DFT results

Within GGA-PBEsol, Al₄Ni₃ [C2/m, no. 12] (-2% uniaxial strain parallel to [010]) is found to have a first-shell Ni bond distance (max.) of 2.480 Å and an average Poisson strain of 0.703 %.
Ni₂FeCr [Pmmm, no. 47] (biaxially strained by +1.6% in the (001) plane) was studied in GGA-PBE, where its first-shell Ni bond distance (max.) equals 2.564 Å and its strain perpendicular to the (001) plane equals -0.730 %.
Within r²SCAN, Ni₂Hf₃Si₃ [Cmcm, no. 63] (biaxially strained by +1.6% in the (010) plane) is found to have a first-shell Ni bond distance (max.) of 2.395 Å and a strain perpendicular to the (010) plane of -1.431 %.
Within GGA-PBE, NiPtFeMn [Pmmm, no. 47] (biaxially strained by +1% in the (001) plane) is found to have a first-shell Ni bond distance (max.) of 2.673 Å and a strain perpendicular to the (001) plane of -1.256 %.
NiFeW₄B₄ [C2/m, no. 12] (biaxially strained by -3% in the (100) plane) was studied in GGA-PBEsol, where its first-shell Ni bond distance (max.) equals 2.061 Å and its strain perpendicular to the (100) plane equals 2.475 %.
MnNiF4 [Cmmm] (+1% biaxial strain in the (001) plane) was studied in GGA-PBEsol, where its first-shell Ni bond distance (max.) equals 2.032 Å and its strain perpendicular to the (001) plane equals -0.955 %.
Within GGA-PBE, B19′ TiNi (biaxially strained by -4.5% in the (010) plane) is found to have a first-shell Ni bond distance (max.) of 2.795 Å and a strain perpendicular to the (010) plane of 5.124 %.
Within GGA-PBE, PdNiSi2 [Pmn21] is found to have a first-shell Ni bond distance (max.) of 2.836 Å.
NiPt₇Ge₂Si₆ [Pm, no. 6] (+1.6% uniaxial strain parallel to [100]) was studied in LDA, where its first-shell Ni bond distance (max.) equals 2.860 Å and its average Poisson strain equals -0.512 %.
Within GGA-PBE, ZnCdNiFe [Pmm2, no. 25] is found to have a first-shell Ni bond distance (max.) of 2.961 Å.
FeNi₃ [Pmmn, no. 59] (biaxially strained by +2% in the (001) plane) was studied in GGA-PBE, where its first-shell Ni bond distance (max.) equals 2.584 Å and its strain perpendicular to the (001) plane equals -1.557 %.
Cu₄Ni [C2/m, no. 12] (biaxially strained by -0.5% in the (100) plane) was studied in LDA, where its first-shell Ni bond distance (max.) equals 2.474 Å and its strain perpendicular to the (100) plane equals 0.489 %.
Within GGA-PBE, NiMo₂TiSi₄ [Pm, no. 6] (-3% uniaxial strain parallel to [100]) is found to have a first-shell Ni bond distance (max.) of 2.588 Å and an average Poisson strain of 1.141 %.
Within GGA-PBEsol, Ni₃Pd₂Co [C2, no. 5] (-1% uniaxial strain parallel to [001]) is found to have a first-shell Ni bond distance (max.) of 2.808 Å and an average Poisson strain of 0.381 %.
Within GGA-PBEsol, NiCo₃Si₈ [Cmmm, no. 65] (15 GPa) is found to have a first-shell Ni bond distance (max.) of 2.277 Å and a volume change of -6.531 %.
Within GGA-PBEsol, PdNiGeSi [Pm, no. 6] (biaxially strained by +2% in the (100) plane) is found to have a first-shell Ni bond distance (max.) of 2.897 Å and a strain perpendicular to the (100) plane of -1.802 %.
NiPdGe₂ [Pmn2₁, no. 31] (+0.5% uniaxial strain parallel to [001]) was studied in GGA-PBE, where its first-shell Ni bond distance (max.) equals 2.944 Å and its average Poisson strain equals -0.174 %.
Within GGA-PBEsol, Sn₂NiCu₃Ag₂ [Amm2, no. 38] (biaxially strained by -1% in the (001) plane) is found to have a first-shell Ni bond distance (max.) of 3.009 Å and a strain perpendicular to the (001) plane of 1.354 %.
NiRuGe₂ [Pmc2₁, no. 26] (biaxially strained by -1.2% in the (001) plane) was studied in r²SCAN, where its first-shell Ni bond distance (max.) equals 2.470 Å and its strain perpendicular to the (001) plane equals 1.008 %.
Within GGA-PBE, NiCoFe₂ [Cm, no. 8] (5 GPa) is found to have a first-shell Ni bond distance (max.) of 2.567 Å and a volume change of -2.493 %.
Bi₂In₂Ni₃ [C2/m, no. 12] (biaxially strained by +2.4% in the (010) plane) was studied in GGA-PBEsol, where its first-shell Ni bond distance (max.) equals 2.960 Å and its strain perpendicular to the (010) plane equals -2.410 %.
Within GGA-PBEsol, NiCoF₄ [P2₁/c, no. 14] (-2.25% uniaxial strain parallel to [010]) is found to have a first-shell Ni bond distance (max.) of 1.999 Å and an average Poisson strain of 0.919 %.
Within GGA-PBEsol, Ni2GeSi [Pmn21] (+2% biaxial strain in the (010) plane) is found to have a first-shell Ni bond distance (max.) of 2.787 Å and a strain perpendicular to the (010) plane of -1.718 %.
Ni₃Te₂ [P2₁/m, no. 11] (biaxially strained by +1% in the (001) plane) was studied in GGA-PBEsol, where its first-shell Ni bond distance (max.) equals 2.682 Å and its strain perpendicular to the (001) plane equals -0.812 %.
Pt2Mo-type VNi2 [Immm] (+0.75% biaxial strain in the (010) plane) was studied in GGA-PBEsol, where its first-shell Ni bond distance (max.) equals 2.533 Å and its strain perpendicular to the (010) plane equals -0.987 %.
Within GGA-PBEsol, Ni₃Fe₅ [C222, no. 21] is found to have a first-shell Ni bond distance (max.) of 2.507 Å.
Within GGA-PBEsol, Mn2FeNi9 [Cmmm] (-1% biaxial strain in the (001) plane) is found to have a first-shell Ni bond distance (max.) of 2.493 Å and a strain perpendicular to the (001) plane of 1.083 %.
Within GGA-PBE, Al₈Ni₇Co [Pmmm, no. 47] (biaxially strained by +0.5% in the (001) plane) is found to have a first-shell Ni bond distance (max.) of 2.512 Å and a strain perpendicular to the (001) plane of -0.616 %.
Within GGA-PBE, NiRu₃ [Cmc2₁, no. 36] (-1% uniaxial strain parallel to [001]) is found to have a first-shell Ni bond distance (max.) of 2.689 Å and an average Poisson strain of 0.266 %.
Within GGA-PBEsol, NiFe₃B₄ [Imm2, no. 44] (-1% uniaxial strain parallel to [001]) is found to have a first-shell Ni bond distance (max.) of 2.142 Å and an average Poisson strain of 0.301 %.
NiCoMn₂ [Pmmm, no. 47] was studied in GGA-PBEsol, where its first-shell Ni bond distance (max.) equals 2.478 Å.
W2PtNi [Pmmm] (+0.5% biaxial strain in the (001) plane) was studied in GGA-PBE, where its first-shell Ni bond distance (max.) equals 2.739 Å and its strain perpendicular to the (001) plane equals -0.335 %.